Calculated properties

BeGaAlTe4 (#82) ((001) in-plane biaxial strain of -0.8%) was studied in HSE06 hybrid DFT, where its theoretical E_gap equals 1.67 eV.
Sc2InN3 (P-3m1) (-2.4% biaxial strain in the (0001) plane) was studied in GW (G0W0 from r2SCAN), where its theoretical E_gap equals 1.92 eV.
BiSbAlS4Br (Cm) (-2.4% biaxial strain in the (001) plane, other dimensions held) was studied in mTASK, where its theoretical E_gap equals 2.41 eV.
Ba2MgCd3Sb4 (#21) was studied in DFT-LDA, where its theoretical E_gap equals 0.00 eV.
Lu2BiTe (#166) was studied in PBEsol+SOC, where its theoretical E_gap equals 0.00 eV.
Within DFT (PBEsol), Mg4Sn3GeN8 (#1) is found to have a theoretical E_gap of 1.42 eV.
PbSi3CGe3 (#38) ((010) in-plane biaxial strain of +1.5%) was studied in r2SCAN meta-GGA, where its theoretical E_gap equals 0.00 eV.
SrPb3Se4 (Cmmm) was studied in RS-DDH, where its theoretical E_gap equals 1.10 eV.
AlGeP (#8) was studied in HSE06 hybrid DFT, where its theoretical E_gap equals 1.16 eV.
Within HSE06 hybrid DFT, Tl2SnMg2Te4 (#12) is found to have a theoretical E_gap of 1.08 eV.
Cd4Al3GaAs4O4 (#1) was studied in HSE06 hybrid DFT, where its theoretical E_gap equals 0.99 eV.
Within r2SCAN meta-GGA, Cd5S2Se2Te (R3m) is found to have a theoretical E_gap of 0.35 eV.
GaAlB2N4 (#160) ((0001) in-plane biaxial strain of -0.5%) was studied in HSE06 hybrid DFT, where its theoretical E_gap equals 3.95 eV.
MgHgZn2S4 (#121) (constrained to the MgHgZn2Se4 lattice) was studied in HSE06 hybrid DFT, where its theoretical E_gap equals 2.14 eV.
Ba2AlBiO6 (#225) was studied in r2SCAN meta-GGA (remark: doubtful), where its theoretical E_gap equals 0.27 eV.
Within HSE06 hybrid DFT, ScPdCuNi3 (#160) is found to have a theoretical E_gap of 0.00 eV.